compound & system & functional & remark & transition level above valence band of amorphous In2O3 (+5/+4) [eV] \\
\hline
near-interfacial V_O defect with one N atom added, a-HfO₂ on a-In₂O₃ & 0.0 Å deep in a-HfO₂, measured from interface 1 & hybrid DFT (HSE06) & one site in one model; the defect moves or rebonds away from this site; includes a wider rearrangement of the stack; its depth differs with its charge; this method missed its lab check & 1.25 \\